DFT results

Formula & Symmetry & Theory & Result \\
\hline
Ca2Ni9O13 & C2/m & r2SCAN+U & minimum Ni–O interatomic distance 1.88 angstrom; minimum Ca–O interatomic distance 2.25 angstrom \\
CaLa2S2F4 & I4/mmm & r2SCAN meta-GGA & minimum Ca–F interatomic distance 2.39 angstrom; minimum La–F interatomic distance 2.58 angstrom; minimum La–S interatomic distance 2.95 angstrom \\
KYTe2 & R-3m & r2SCAN+rVV10 & minimum Y–Te interatomic distance 3.10 angstrom; minimum K–Te interatomic distance 3.48 angstrom \\
VMoO5 & Cm & r2SCAN+U & minimum V–O interatomic distance 1.62 angstrom; minimum Mo–O interatomic distance 1.74 angstrom \\
NiAsO3 & P1 & r2SCAN+U & minimum As–O interatomic distance 1.67 angstrom; minimum Ni–O interatomic distance 1.99 angstrom \\
MgMnP2O7 & C2 & r2SCAN+U & minimum P–O interatomic distance 1.51 angstrom; minimum Mg–O interatomic distance 2.04 angstrom; minimum Mn–O interatomic distance 2.12 angstrom \\
CsMoO2F3 & Imma & r2SCAN meta-GGA & minimum Mo–O interatomic distance 1.70 angstrom; minimum Mo–F interatomic distance 1.91 angstrom; minimum Cs–O interatomic distance 3.10 angstrom \\
Ba3In2O5Se & P4/mmm & r2SCAN meta-GGA & minimum In–O interatomic distance 2.07 angstrom; minimum Ba–O interatomic distance 2.71 angstrom; minimum Ba–Se interatomic distance 3.49 angstrom \\
α-NbPd3 & - & r2SCAN meta-GGA & minimum Nb–Pd interatomic distance 2.76 angstrom; Pd–Pd nearest-neighbor distance 2.76 angstrom \\
vonsenite (Fe3O2(BO3)) & - & r2SCAN+U & minimum B–O interatomic distance 1.37 angstrom; minimum Fe–O interatomic distance 1.96 angstrom \\
Na2Hf(OH)6 & R-3 & r2SCAN+rVV10 & minimum O–H interatomic distance 0.96 angstrom; minimum Hf–O interatomic distance 2.09 angstrom; minimum Na–O interatomic distance 2.38 angstrom \\
Bi3SiS6 & Cmc21 & r2SCAN+rVV10 & minimum Si–S interatomic distance 2.10 angstrom; minimum Bi–S interatomic distance 2.69 angstrom \\
double perovskite Ba2MgUO6 & - & r2SCAN meta-GGA & minimum U–O interatomic distance 2.08 angstrom; minimum Mg–O interatomic distance 2.11 angstrom; minimum Ba–O interatomic distance 2.97 angstrom \\
KCeGeSe4 & P21 & r2SCAN+rVV10 & minimum Ge–Se interatomic distance 2.32 angstrom; minimum Ce–Se interatomic distance 3.00 angstrom; minimum K–Se interatomic distance 3.32 angstrom \\
As2SeS2 & P21/c & r2SCAN+rVV10 & minimum As–S interatomic distance 2.26 angstrom; minimum As–Se interatomic distance 2.45 angstrom \\
Sr2NbO3N & Cmcm & r2SCAN meta-GGA & minimum Nb–N interatomic distance 1.96 angstrom; minimum Nb–O interatomic distance 2.03 angstrom; minimum Sr–O interatomic distance 2.45 angstrom \\
Sn3(BF4)F5 & P21/c & r2SCAN+rVV10 & minimum B–F interatomic distance 1.38 angstrom; minimum Sn–F interatomic distance 2.07 angstrom \\
Sr2Mn3O8 & C2/m & r2SCAN+U & minimum Mn–O interatomic distance 1.87 angstrom; minimum Sr–O interatomic distance 2.38 angstrom \\
orthorhombic BiCrO3 & - & r2SCAN+U & minimum Cr–O interatomic distance 2.00 angstrom; minimum Bi–O interatomic distance 2.30 angstrom \\
HfZrSi2O8 & I-4m2 & r2SCAN meta-GGA & minimum Si–O interatomic distance 1.62 angstrom; minimum Hf–O interatomic distance 2.12 angstrom; minimum Zr–O interatomic distance 2.13 angstrom \\
LaAuOSe & Cmme & r2SCAN meta-GGA & minimum La–O interatomic distance 2.40 angstrom; minimum Au–Se interatomic distance 2.49 angstrom \\
GaMoF6 & R-3 & r2SCAN+U & minimum Ga–F interatomic distance 1.89 angstrom; minimum Mo–F interatomic distance 2.07 angstrom \\
orthorhombic perovskite CaIrO3 & - & r2SCAN meta-GGA & minimum Ir–O interatomic distance 2.01 angstrom; minimum Ca–O interatomic distance 2.26 angstrom \\
OsPS & P21/c & r2SCAN meta-GGA & minimum P–S interatomic distance 2.27 angstrom; minimum Os–S interatomic distance 2.32 angstrom \\
BaIBr & Pnma & r2SCAN+rVV10 & minimum Ba–Br interatomic distance 3.26 angstrom; minimum Ba–I interatomic distance 3.64 angstrom \\
SrTe2 & I4/mcm & r2SCAN+rVV10 & Te–Te nearest-neighbor distance 2.79 angstrom; minimum Sr–Te interatomic distance 3.43 angstrom \\
rhombohedral Ba2BiSbO6 & - & r2SCAN meta-GGA & minimum Sb–O interatomic distance 2.00 angstrom; minimum Bi–O interatomic distance 2.32 angstrom; minimum Ba–O interatomic distance 2.77 angstrom \\
Sr3Sn2MoO9 & C2/m & r2SCAN+U & minimum Mo–O interatomic distance 1.99 angstrom; minimum Sn–O interatomic distance 2.02 angstrom; minimum Sr–O interatomic distance 2.62 angstrom \\
cubic BaVO3 & - & r2SCAN+U & minimum V–O interatomic distance 1.97 angstrom; minimum Ba–O interatomic distance 2.79 angstrom \\
Pt8Al21 & I41/a & r2SCAN meta-GGA & minimum Pt–Al interatomic distance 2.54 angstrom \\
V(BF4)2 & C2/m & r2SCAN+U+rVV10 & minimum B–F interatomic distance 1.35 angstrom; minimum V–F interatomic distance 2.08 angstrom \\
Pd(SeO3)2 & P21/c & r2SCAN meta-GGA & minimum Se–O interatomic distance 1.72 angstrom; minimum Pd–O interatomic distance 1.99 angstrom \\